Simulation summary

Task: estimate the DFT (r2SCAN) result for SrTaNO₂ (Pmc2₁).
Answer: polycrystalline shear modulus in the Voigt-Reuss-Hill approximation 97.67 GPa, E_VRH 245.1 GPa, isotropic Poisson ratio (VRH) 0.255, aggregate compressional wave velocity VP 6.146 km s⁻¹, S-wave velocity of the polycrystalline material 3.526 km s⁻¹ and θD from the mean sound velocity 492.2 K

Task: estimate the SevenNet-l3i5 (machine-learned potential) result for a Na substitutional on Ge (6-fold site) in gamma-germanium nitride (1 in 12).
Answer: substitution energy 4.75 eV

Q: What does EAM (force field) give for the Zr₂Al₃ (110) surface (P4/m) (4.7 Å film)?
A: The surface formation energy is 1.37 J m-2.

Task: estimate the optB86b-vdW+U result for a Co substitutional on Cu in Sr₂Cu₂HfSe₅ (C2/m) (25% Co).
Answer: net spin magnetic moment per cell 2.001 μB and maximum local spin moment 1.937 μB

Q: What does hybrid DFT (HSE06) give for the MnAgZn (110) surface (P4/nmm) (3.9 Å film)?
A: The workfunction is 4.48 eV.

Task: estimate the HISS result for monoclinic Ba₂CoSi₂O₇.
Answer: computed maximum gap around the Fermi energy 5.681 eV, computed E_gap (HOMO-LUMO) 5.681 eV and maximum local spin moment 2.635 μB

Q: What does r²SCAN+rVV10 give for a neutral Sn-site vacancy (site 2 of 2) in Au₄Hf₂ZrSn₄ (I4̄2m) (33-atom cell, from the pure elements)?
A: The defect formation enthalpy ΔHf is 3.55 eV.

Q: What does DFT (r2SCAN) give for the tungsten digermanide (001) surface (Pnma) (17.1 Å film)?
A: The surface formation energy is 2.55 J m-2.

Task: estimate the r²SCAN+D3(BJ)-ATM result for a Mg substitutional on Ge in stannite copper cadmium germanium selenide (I4̄2m) (1 in 5).
Answer: substitution energy -1.23 eV

Q: What does r²SCAN+D3(BJ) give for Cu4GaGe (Imma) (remark: doubtful: it includes the strain energy of another functional's geometry)?
A: The formation energy from the elements is 0.00 eV/atom.

Task: estimate the DFT (r2SCAN) result for the In₂Ga₃AsSb₄ (112̄0) surface (R3m) (8.8 Å film).
Answer: computed direct band gap 1.170 eV

Task: estimate the r²SCAN+rVV10 result for the CdHg₂SeO₆ (100) surface (P1̄) (11.9 Å film).
Answer: CBM depth below vacuum 5.40 eV